Simulation summary

crystal & symmetry & case & functional & remark & result \\
\hline
CrFe4Ni & F-43m & - & PET-OMat-S (machine-learned potential) & without LO-TO splitting & ω$_{max}$(Γ) 417 cm⁻¹ \\
Sc$_6$TaVO$_2$ & Fm$\bar{3}$m, no. 225 & - & HSE12s & - & DOS near E$_F$ (about ±0.2 eV) 0.648 states/eV per atom; spin polarization near E$_F$ -33.49 %; max. atomic spin moment m$_s$ 3.137 Bohr magnetons \\
Nb2WVC4 & P3m1 & - & DFT-r2SCAN & - & theoretical density 9.080 g/cm³; average nearest-neighbor distance 2.188 angstrom; lattice parameter a 2.970 angstrom; lattice parameter c 11.22 angstrom; average V-site bond length (6 nearest neighbors) 2.151 angstrom \\
Ga5AlN6 & Cmmm & +2% biaxial strain in the (001) plane & DFT-r2SCAN & - & wavenumber of the lowest-lying optical phonon at the Brillouin zone centre (negative if imaginary) 128.9 cm⁻¹; mean high-frequency relative permittivity 6.973; orientationally averaged refractive index in the long-wavelength limit 2.641 \\
LiAgHgSiSe$_3$Te & P1, no. 1 & - & optB88-vdW & - & theoretical band gap E$_g$ 0.32 eV \\
TiPtCu & P$\bar{6}$m2, no. 187 & - & r2SCAN+SOC & - & cell volume per atom 14.4 A^3/atom \\
TiNbAl$_2$ & Pmn2$_1$, no. 31 & - & DFT-PBEsol & - & isotropic aggregate V$_P$ 6.851 km/s; aggregate shear-wave velocity V$_S$ 3.828 km/s; elastic-constant Debye temperature T$_D$ 502.4 K \\
ordered Sr$_{0.5}$Ca$_{0.5}$WO$_4$ & I$\bar{4}$, no. 82 & - & r2SCAN+D3(BJ) & doubtful & average electron effective mass 3.44 m_e \\
AuCuGa$_2$Te$_3$Se & Cm, no. 8 & - & PET-MAD-S 1.6+D3(BJ) (machine-learned potential) & - & cell volume per atom 26.8 A^3/atom \\
CsKPdO2 & C2/m & on the lattice of KRbPdO2 & DFT-PBEsol & without LO-TO splitting & ω$_{max}$(Γ) 534 cm⁻¹ \\
ordered Ga$_{0.2}$Al$_{0.8}$P$_{0.4}$As$_{0.6}$ & I$\bar{4}$m2, no. 119 & [110] axis strained uniaxially by +1.5% & rev-vdW-DF2 & - & E$_{strain}$ 1.214 meV per atom; axial stress under uniaxial loading (tensile positive) 1.197 GPa \\
HfNbWAl$_9$ & Fmm2, no. 42 & - & PET-OMAD-S (machine-learned potential) & - & formation energy -0.30 eV/atom \\